Calculated properties

With r²SCAN+U, we obtain for CsCuAlF6 in Imma a number of 5p electrons per cesium atom in filled states of 6.0, a cesium 5p band centre (filled states only, valence band top at zero) of -5.56 eV, a number of 3d electrons per copper atom in filled states of 9.1, a copper 3d band centre (filled states only, valence band top at zero) of -2.75 eV, a number of 3p electrons per aluminum atom in filled states of 0.5 and an aluminum 3p band centre (filled states only, valence band top at zero) of -4.64 eV.

With r²SCAN+rVV10, we obtain for C8H6N4O2 in P2_1/c a number of 2p electrons per nitrogen atom in filled states of 3.2 and a nitrogen 2p band centre (filled states only, valence band top at zero) of -4.83 eV.

With r²SCAN+rVV10, we obtain for Rb2TcI2Cl4 in I4/mmm a number of 4p electrons per rubidium atom in filled states of 6.0, a rubidium 4p band centre (filled states only, valence band top at zero) of -9.63 eV, a number of 4d electrons per technetium atom in filled states of 5.3, a technetium 4d band centre (filled states only, valence band top at zero) of -2.87 eV, a number of 5p electrons per iodine atom in filled states of 5.4 and an iodine 5p band centre (filled states only, valence band top at zero) of -1.10 eV.

With DFT (r2SCAN), we obtain for Ba2Zn2Al3 in C2/m a number of 5p electrons per barium atom in filled states of 6.0, a centroid of the occupied Ba 5p PDOS (EF = 0) of -13.94 eV, a number of 3d electrons per zinc atom in filled states of 10, a centroid of the occupied Zn 3d PDOS (EF = 0) of -7.51 eV, a number of 3p electrons per aluminum atom in filled states of 3.0 and a centroid of the occupied Al 3p PDOS (EF = 0) of -2.37 eV.

Calculations on CsCl4F in C2/m with r²SCAN+rVV10 yield a number of 5p electrons per cesium atom in filled states of 6.0, a cesium 5p band centre (filled states only, valence band top at zero) of -5.88 eV, a number of 3p electrons per chlorine atom in filled states of 4.9, a chlorine 3p band centre (filled states only, valence band top at zero) of -2.03 eV, a number of 2p electrons per fluorine atom in filled states of 5.6 and a fluorine 2p band centre (filled states only, valence band top at zero) of -1.50 eV.

Calculations on CeGdPt6 in P4/mmm with DFT (r2SCAN) yield a number of 4f electrons per gadolinium atom in filled states of 7.1, a centroid of the occupied Gd 4f PDOS (EF = 0) of -4.27 eV, a number of 5d electrons per platinum atom in filled states of 8.9 and a centroid of the occupied Pt 5d PDOS (EF = 0) of -3.11 eV.

With DFT (r2SCAN), we obtain for Cd3(BO3)2 in P-1 a number of 4d electrons per cadmium atom in filled states of 9.9, a cadmium 4d band centre (filled states only, valence band top at zero) of -6.52 eV, a number of 2p electrons per boron atom in filled states of 1.0, a boron 2p band centre (filled states only, valence band top at zero) of -4.58 eV, a number of 2p electrons per oxygen atom in filled states of 5.1 and an oxygen 2p band centre (filled states only, valence band top at zero) of -3.01 eV.

Calculations on TiNiC in P-62m with DFT (r2SCAN) yield a number of 3d electrons per titanium atom in filled states of 2.9, a centroid of the occupied Ti 3d PDOS (EF = 0) of -2.98 eV, a number of 3d electrons per nickel atom in filled states of 8.7, a centroid of the occupied Ni 3d PDOS (EF = 0) of -2.61 eV, a number of 2p electrons per carbon atom in filled states of 3.6 and a centroid of the occupied C 2p PDOS (EF = 0) of -4.44 eV.

With r²SCAN+rVV10, we obtain for PbO in Cmcm a number of 6s electrons per lead atom in filled states of 1.7, a lead 6s band centre (filled states only, valence band top at zero) of -6.25 eV, a number of 6p electrons per lead atom in filled states of 1.2, a lead 6p band centre (filled states only, valence band top at zero) of -2.93 eV, a number of 2p electrons per oxygen atom in filled states of 4.9 and an oxygen 2p band centre (filled states only, valence band top at zero) of -2.50 eV.

Calculations on Tutton's salt Rb2Fe(SO4)2·6H2O with r²SCAN+U yield a number of 3p electrons per sulfur atom in filled states of 1.2, a sulfur 3p band centre (filled states only, valence band top at zero) of -7.56 eV, a number of 2p electrons per oxygen atom in filled states of 5.0 and an oxygen 2p band centre (filled states only, valence band top at zero) of -4.95 eV.

With r²SCAN+rVV10, we obtain for K2Ge3As3 in Pnnm a number of 3p electrons per potassium atom in filled states of 6.0, a potassium 3p band centre (filled states only, valence band top at zero) of -14.42 eV, a number of 4s electrons per germanium atom in filled states of 1.4, a germanium 4s band centre (filled states only, valence band top at zero) of -8.41 eV, a number of 4p electrons per germanium atom in filled states of 2.6 and a number of 4s electrons per arsenic atom in filled states of 1.6.

Calculations on V6W2Al in C2/m with DFT (r2SCAN) yield a number of 3d electrons per vanadium atom in filled states of 3.9, a centroid of the occupied V 3d PDOS (EF = 0) of -1.49 eV, a number of 5d electrons per tungsten atom in filled states of 5.1, a centroid of the occupied W 5d PDOS (EF = 0) of -2.33 eV, a number of 3p electrons per aluminum atom in filled states of 2.6 and a centroid of the occupied Al 3p PDOS (EF = 0) of -2.99 eV.